Calculated properties

compound; symmetry; system; functional; remark; result
(101) Ti5Tl2O11 surface; C2/m; -; r2SCAN+U+rVV10; -; surface energy γ 0.77 J m-2
(010) Sn8HgSr15O32 surface; Pm; -; r2SCAN; -; surface energy γ 1.00 J m-2
Ac2CoHfO6; P21/c; -; r2SCAN+U; -; "shear modulus G 66 GPa; E-modulus 172 GPa"
Sn3Ca2SrTe6; P-3m1; -; DD-RSH-CAM with spin-orbit coupling; -; calculated bandgap 1.31 eV
(210) ordered CdSn0.5Ge0.5N2 surface; Pmn21; -; r2SCAN+rVV10; -; surface energy γ 1.55 J m-2
PtNiBa2O6; R-3m; -; r2SCAN+U; -; "shear modulus G 38 GPa; E-modulus 103 GPa"
Zn2Y2S5; C2/c; -; r2SCAN; -; V/N 23.2 A^3/atom
Ca2Al2SiO7; Cc; -; an estimate of Ce³⁺'s light (r2SCAN+U ΔSCF and a learned potential's force constants); in a strongly distorted host; "estimated Stokes shift of the Ce³⁺ emission 0.33 eV; estimated FWHM of each of the two Ce³⁺ emission bands at 300 K 240 meV"
MoNb4O13; Pm; -; r2SCAN; -; calculated smallest direct gap 2.81 eV
RhRbS2; R-3m; -; r2SCAN+rVV10; -; B_0 75 GPa
(10-12) Ba24IrB8O24P7 surface; P-3m1; -; r2SCAN; -; surface energy γ 0.80 J m-2
ScSbO3; R-3; -; r2SCAN+rVV10; -; magnetization M 0.00 μ_B/atom
V2TiO7; C2/m; -; HSE06; -; calculated smallest direct gap 2.70 eV
V17B36; P6/mmm; treated as non-magnetic; r2SCAN; -; "ρ 5.01 g/cc; E_coh 6.45 eV atom⁻¹; electronic DOS g(E_F) 0.411 per eV per atom"
Sn2CsBr5; I4/mcm; -; r2SCAN+rVV10; -; enthalpy of formation -1.18 eV atom⁻¹
PbAu8In7Se16; P-4; -; r2SCAN; -; V/N 29.2 A^3/atom
Rh6Pt3Se16; P-1; -; r2SCAN+rVV10; -; V/N 19.7 A^3/atom
Ba8Ti4O17; P1; -; r2SCAN; -; "shear modulus G 29 GPa; E-modulus 76 GPa"
Al2CuAsSe2; I-4m2; -; HSE06; -; "valence-band N_v*K* at the HSE06 level 0.8; smallest principal hole effective mass (HSE06) 0.78 m_0; largest principal hole effective mass (HSE06) 1.00 m_0; smallest HSE06 direct gap between the top two valence bands near the band edge 0.07 eV; assured hole complexity factor calculated with the HSE06 hybrid functional 0.8; assured valence-band density of states effective mass at the HSE06 level 0.75 m_0"
Fe12NaSb6; P-31m; -; r2SCAN; -; B_0 71 GPa
(001) AuMoTa surface; C2/m; slab: large; RPBE; -; hydrogen adsorption energy calculated with the RPBE functional 0.24 eV
Zr2CTe; P63/mmc; -; r2SCAN; -; "shear modulus G 96 GPa; E-modulus 236 GPa"
RhMg2; I4/mmm; -; r2SCAN+rVV10; -; enthalpy of formation -0.40 eV atom⁻¹
Ga17In18MnAs35Se; Pm; -; r2SCAN+rVV10; -; V/N 25.3 A^3/atom